Calculated properties

Compound & Space group & Functional & Calculated energy gap [eV] \\
\hline
ScPt$_2$In & #123 & r2SCAN & 0.00 \\